α-cristobalite SiO₂(101) with 4.9 single Si-OH groups per nm², reaction O-V(NMe2)3* + H2O → O-V(NMe2)2(OH)* + HNMe2 (co-reactant's ligand exchange; following O-H* + V(NMe2)4 → O-V(NMe2)3* + HNMe2; the grafted V is bonded to one O of the surface), A = 1.63 nm² per surface cell by transition-state theory on r2SCAN+rVV10 (remark: this method missed its lab check on barriers; the products lie above the transition state; the reference surface isn't in its lowest form; the reference surface relaxed to a lower form) -> log10 of the rate constant of crossing the barrier in s⁻¹ (from the adsorbed state, 400 °C) 10.3